orthorhombic RuCo2PdNi4 in Pmmm, No. 47; MACE-MPA-0 (machine-learned potential); bulk modulus B 203 GPa